We ran r2SCAN+rVV10 on the (0001) surface of GaSiS (R-3m) and found that its surface energy is 0.13 J/m2.
We ran r2SCAN+rVV10 on SmAgTe2 (P21/c) (remark: 4f moments left out) and found that its net moment is 0.00 μB/atom.